amorphous InGaZnO4, Ga atom (bonded to 4 O; 3.60 Å from the defect) at an O vacancy holding two H (charge 0; as two H on metals; the missing O was bonded to 2 In, 1 Ga and 1 Zn; nearest metals In at 2.1 Å, Zn at 2.2 Å, Ga at 2.3 Å, In at 2.6 Å and Zn at 3.0 Å) by LAK on r²SCAN geometries (remark: such values missed their lab check; a learned potential made the glass) -> nuclear quadrupole coupling constant C_Q of ⁷¹Ga 7.4 MHz